orthorhombic Pt₂LaCa₃ [Pmc2₁] by r2SCAN => reflectivity (450 nm) 29 %, reflectivity (550 nm) 57 %, reflectivity (633 nm) 62 %, reflectivity (650 nm) 63 %